formula, space group, system, theory, hole mass (harmonic mean over directions) [m_e], energy relative to the unstrained cell [meV/atom], "mean in-plane stress, positive in tension [GPa]"
rhombohedral SnSi6C7, "R3m, #160", "(0001) biaxial strain, ε = +3%", DFT (PBEsol), 0.640, 30.54, 13.94
trigonal Pb2CaI6, "P3m1, #156", "(0001) biaxial strain, ε = +0.75%", PBE+D3(BJ), 0.869, 0.378, 0.206